crystal	symmetry	system	method	remark	result
LaF3 (0001)	-	ligand transfer F* + TiCl4 → Cl* + TiFCl3, which hands Cl to a top La atom (originally bonded to 9 F; already with 2 Cl in place of as many F), 1.33 nm² supercell	transition-state theory on HSE06-D3(BJ)//r²SCAN+rVV10	r2SCAN+rVV10 missed its lab check on barriers; a higher saddle may lie on the way; other bonds change too; the products lie above the transition state	log10 of the rate constant of crossing the barrier in s⁻¹ (from the adsorbed state, 150 °C) 9.9; log10 of the rate constant of crossing the barrier in s⁻¹ (from the adsorbed state, 250 °C) 10.5; log10 of the rate constant of crossing the barrier in s⁻¹ (from the adsorbed state, 350 °C) 10.9
α-cristobalite SiO2(101) with a single-silanol surface concentration of 4.9 × 10¹⁴ cm⁻²	-	reaction O-H* + SiH3Me → O-SiH2Me* + H2 (first ligand exchange), cell area 1.63 nm²	r²SCAN+rVV10	charges from the smooth valence density	Bader charge of the reacting O atom at the transition state -1.54 e; Bader charge of the reacting Si atom at the transition state 2.75 e
amorphous In-Ga-Zn oxide (In:Ga:Zn = 3:2:1)	-	O atom (bonded to 1 In and 2 Ga; 3.49 Å from the defect) at interstitial H (charge -1; as H on metal; nearest metals Zn at 1.8 Å, In at 1.8 Å, In at 2.7 Å, Zn at 3.3 Å and Zn at 3.3 Å)	r²SCAN	such values missed their lab check; a learned potential made the glass; usually not the lowest form at this charge	quadrupole coupling C_Q of ¹⁷O 5.55 MHz; field-gradient asymmetry η 0.26
RuTi	Pm-3m	Ta on Ti's site	r²SCAN	-	Bader charge of Ta 1.22 e; magnetic moment of Ta 0 μB; relaxation volume 2.7 Å³; shortest Ta-Ru distance 2.67 Å; shortest Ta-Ti distance 3.09 Å
amorphous In-Ga-Zn-O (In:Ga:Zn = 1:3:2)	-	In atom (bonded to 4 O; to 5 O without the defect; 2.35 Å from the defect) at an O vacancy holding one H (charge +1; as H on metal; the missing O was bonded to 2 In, 1 Ga and 1 Zn; nearest metals In at 2.0 Å, Zn at 2.1 Å, In at 2.4 Å, Ga at 3.0 Å and Ga at 3.3 Å)	LAK on r²SCAN geometries	such values missed their lab check, which had only other elements; a learned potential made the glass	quadrupole coupling C_Q of ¹¹⁵In 250 MHz
CoCp2 adsorbed on bare rutile TiO2(110)	-	not dissociated, surface concentration 0.87E14 cm-2	r²SCAN+rVV10	the gap nearly closes, so it's sensitive to the cell and method	shortest nonbonded distance from adsorbate H to surface Ti 2.97 Å; largest change in Co-C bond length on adsorption -0.081 Å; largest change in C-C bond length on adsorption 0.018 Å
clean amorphous HfO2 surface	-	ligand transfer O* + BF3 → O-BF2* + F*, which hands F to a top Hf atom (originally bonded to 5 O), 1.19 nm² supercell	ωB97M-V//r²SCAN+rVV10	not checked against measurements; a ligand has nearly transferred in the adsorbed state; one patch of a glass that a learned potential made	adsorption energy before reaction (negative if bound) -2.44 eV
orthorhombic ZrO2 (Pca21, No. 29) with 6.25% of its cations replaced by Al, one (001) cation plane being filled before the adjacent one is started, and 1.56% of its O sites left vacant to balance the charge	-	Zr30Al2O63 cell at zero stress, coherent polarization reversal in which polar layers become spacers and vice versa	HSE06 on r²SCAN+rVV10 geometries	-	calculated band gap (at the transition state) 5.46 eV
rock-salt lead(II) selenide	Fm-3m	interstitial As	HSE	a lower state may be missing; a further charge may be stable; this method missed its lab check	lowest stable charge -1 e
a-InGaO (In:Ga = 2:1)	-	In atom (bonded to 5 O; 3.95 Å from the defect) at interstitial H (charge +1; as a hydroxyl; nearest metals In at 2.4 Å, In at 2.4 Å, In at 2.7 Å, Ga at 2.7 Å and Ga at 2.9 Å)	HSE06 on r²SCAN geometries	such values missed their lab check, which had only other elements; a learned potential made the glass; the sign means little, as η is near 1	quadrupole coupling C_Q of ¹¹⁵In 202 MHz
F on O's site in amorphous In-Ga-Zn oxide (In:Ga:Zn = 2:1:3)	-	at an O site originally bonded to In at 2.10 Å, In at 2.10 Å, Zn at 2.17 Å, In at 2.26 Å	r²SCAN	a learned potential made the glass; not checked against measurements; one site in one model	Fermi level, counted upwards from the conduction band minimum, at which the ion takes two electrons and parts into a neutral O vacancy and a distant ion (charge +1) 1.30 eV
one adsorbed cobalt atom at a step with a triangular microfacet (B type) on the (0001) surface of titanium	-	-	r²SCAN+rVV10	-	energy at the step's foot relative to the terrace -0.707 eV
RhF6* on Si-terminated RhSi(011) (MnP prototype, b < a < c) at a preadsorbed F coverage of 10.1 nm⁻²	-	supercell area of 1.58 nm²	rev-vdW-DF2	this method missed its lab check on clean surfaces; the surface itself rearranges; it may split as it lands; the layer has a lower arrangement that the search missed; may include a further rebuilding of the surface	adsorption energy (negative if bound) -5.43 eV
gas-phase formation of IrH3F3 and SiH3F from IrH2F4 and SiH4 via ligand exchange	-	-	ωB97M-V//ωB97X-D3(BJ)	not checked against measurements; a species has a lower, rearranged form; strong spin-orbit coupling is left out; a species is a high-lying quartet, not what would really form	reaction enthalpy at 298 K -54.2 kJ/mol; Gibbs energy of reaction at 100 °C and 1 bar -62.5 kJ/mol; Gibbs energy of reaction at 200 °C and 1 bar -64.4 kJ/mol; Gibbs energy of reaction at 300 °C and 1 bar -66.2 kJ/mol; Gibbs energy of reaction at 400 °C and 1 bar -68.0 kJ/mol
wurtzite Zn0.67Mg0.33O with Sc on 12.5% of the cation sites and compensating vacancies on 6.25% of the cation sites	-	stress-free, one quasi-random Zn23Mg16Sc6O48 cell, single domain	r²SCAN+rVV10	functionals disagree widely	clamped-ion piezoelectric constant e33 -0.30 C/m²; internal-strain part of the piezoelectric constant e33 3.14 C/m²
Au adsorbed on free-standing single-layer MoSi2N4	-	-	r²SCAN+rVV10	not checked against measurements	formation energy when neutral (from fcc Au) 3.22 eV
dissociation of adsorbed SiH3Cl into adsorbed SiH2Cl and H on CO-precovered Ni/Si-terminated NiSi(111) (8.6 CO/nm²)	-	supercell area of 1.16 nm²	harmonic transition-state theory on optB88-vdW//rev-vdW-DF2	the same calculation in rev-vdW-DF2 missed its lab check on clean surfaces' barriers; the surface itself rearranges	log10 of the forward rate constant in s⁻¹ (200 °C) -0.2; log10 of the forward rate constant in s⁻¹ (300 °C) 1.8; log10 of the forward rate constant in s⁻¹ (400 °C) 3.2; log10 of the reaction probability per collision from the gas (300 °C, if the layer doesn't block it) -9.3
zinc-blende GaP	F-43m	P on Ga's site, charge +1, spin 1/2, about C3v symmetry, nucleus: P with 1 P at 2.25 Å and 3 Ga at 2.39 to 2.43 Å, 3.92 Å from the atom with the most spin, mean of 3 alike	PBEsol on HSE06 geometries	the isotropic part lacks core polarization; in a test radical the isotropic part was over 25% off the all-electron value	isotropic ³¹P hyperfine coupling a 61.2 MHz; axial ³¹P hyperfine coupling b (A∥ = a + 2b) 18.2 MHz
alpha-aluminum trifluoride	R-3c	substitutional Bi on the Al site	HSE	-	zero phonon line (electron capture at charge +1) 8.09 eV; relaxation energy (electron capture at charge +1) 1.63 eV; mean phonon energy (electron capture at charge +1) 83 meV; lower bound on the Huang Rhys factor (electron capture at charge +1) 19.6; classical barrier to nonradiative capture (electron capture at charge +1) 6.37 eV; emission peak if radiative (electron capture at charge +1) 6.45 eV
monoclinic ZrO2	P21/c	Be on Zr's site, net spin 1 μB at charge -1 and 0 μB at charge -2	DD-r²SCAN	it has rearranged away from the named sites; one charge is never the lowest (negative U); the host also self-traps holes; such values missed their lab check	vertical photoionization energy (hole release from charge -1) 2.86 eV
amorphous In-Ga-Zn-O (In:Ga:Zn = 1:3:6)	-	O atom (bonded to 1 Ga and 3 Zn; 3.65 Å from the defect) at interstitial H (charge -1; as a hydroxyl; nearest metals Zn at 2.4 Å, Zn at 2.4 Å, Ga at 2.6 Å, In at 2.7 Å and Ga at 3.0 Å)	HSE06 on r²SCAN geometries	such values missed their lab check; a learned potential made the glass; metals trap two of the electrons, and in HSE06 such forms are almost never as stable as charge +1; includes a lasting rearrangement of the glass	quadrupole coupling C_Q of ¹⁷O 2.74 MHz
near-interfacial V_O center in the Al2O3 (amorphous)/β-Ga2O3(-201) stack	-	interface 1, depth 3.4 Å into a-Al2O3, 3 aluminum neighbors	r²SCAN	one site in one model; a lower structure may be missing; the same calculation in HSE06 missed its lab check	effective correlation energy U (charge +1) -0.66 eV
gallium(III) arsenide	F-43m	Sn substituting for Ga at the Ga core of a 30° Shockley partial, Burgers vector 1/6⟨112⟩, line along ⟨110⟩, glide plane (111), core structure: glide set, with its core atoms paired along the line, one defect per 16.0 Å of line	r²SCAN	-	distance from Sn to its nearest atom (in the bulk, charge +1) 2.60 Å; Löwdin charge of Sn (in the bulk, charge +1) 0.50 e
adsorbate-free Pt (111) facet	-	surface Pt atom (bonded to H and 9 Pt; 0.1 Å above the adsorbate-free surface's top heavy atom) beside reacted AsH3 (split into As (on Pt) and 3 × H (on Pt)), surface coverage 0.94 nm⁻²	r²SCAN+rVV10	other products may be lower	bond length Pt-H 1.54 Å; shortest bond length Pt-Pt 2.72 Å; longest bond length Pt-Pt 2.87 Å